Simulation summary

HSE06 on r2SCAN+rVV10 geometries run on isolated slab with 8 metal-atom layers built from bulk ferroelectric Pca21 ZrO2 in the (011) orientation, 38 Å² surface cell with NH occupying 1 of the O sites on each side, polar along [001], faces identified by polarization as cut (remark: not checked against measurements; the film left that phase as it relaxed, and what it became depends on the search; rough, as the bare film leaves this phase) finished: formation energy per NH replacing one O of the pristine slab, using NH3 and producing H2O (negative if favorable) = 1.175 eV
r2SCAN on r2SCAN+rVV10 geometries run on isolated slab with 8 metal-atom layers built from bulk ferroelectric Pca21 Hf0.5Zr0.5O2 in the (011) orientation, c as the polar axis, Hf layers alternating with Zr layers, 37 Å² surface cell with 2 H2O added to each side and 1 H⁺ removed from the positive side and placed on the negative side (remark: not checked against measurements; rough, as the bare film leaves this phase) finished: H2O uptake energy per cell with respect to the clean slab (negative values favor uptake) = -5.243 eV
r2SCAN+rVV10 run on slab model of the cubic HfO2 (110) surface (Fm-3m, free-standing, 8 cation layers), each surface carrying 3 added H2O per 36 Å² (remark: this method missed its lab check; the film left that phase as it relaxed, and what it became depends on the search; rough, as the bare film leaves this phase) finished: E_ads per H2O on the clean slab (negative if exothermic) = -1.806 eV